Calculated properties

Within r²SCAN+U+rVV10, orthorhombic Cl<sub>5</sub>MnNa<sub>2</sub> [Cmcm] is found to have an energy above the ground-state hull of 36 meV atom⁻¹ and a ρ<sub>calc</sub> of 2.26 g/cm³.
monoclinic CaCeLi<sub>2</sub>S<sub>4</sub> [P2/m] was studied in r²SCAN, where its energy above the ground-state hull equals 32 meV atom⁻¹, its cohesive energy equals 4.55 eV per atom and its ρ<sub>calc</sub> equals 3.18 g/cm³.